First-principles data

LDA on r2SCAN+rVV10 geometries gives an unsupported 6-cation-layer (100) slab cleaved from ferroelectric o-Hf0.5Zr0.5O2 (Pca21) (spontaneous polarization along c, Hf/Zr/Hf/Zr plane sequence, top and bottom surfaces each with 2 NH3 added per 26 Å²) (remark: not checked against measurements; the bare film is only metastable) a binding energy per adsorbed NH3 relative to the pristine film (negative for favorable binding) of -1.268 eV. r2SCAN on r2SCAN+rVV10 geometries gives an unsupported 4-cation-layer (011) slab cleaved from ferroelectric o-HfO2 (Pca21) (P_s along c, 1 × (F⁻ adsorbed on the + face, F replacing O on the − face) per cell of area 37 Å²) (remark: not checked against measurements; the bare film is only metastable) a per-pair energy of placing charges on the bare film's surfaces by reaction with HF and elimination of H2O (negative means energetically favourable) of -4.387 eV. one-shot HSE06 on r2SCAN+rVV10 orbitals and geometries gives a vacuum-separated ZrO2 (001) slab containing 6 cation planes and constructed from the tetragonal structure (space group P42/nmc) (HCl adsorbed on both surfaces at 2 per 26 Å² each, indexed to lattice parameters 3.6, 3.6 and 5.2 Å) (remark: not checked against measurements; the bare film is only metastable) a binding energy per adsorbed HCl relative to the pristine film (negative for favorable binding) of -1.091 eV.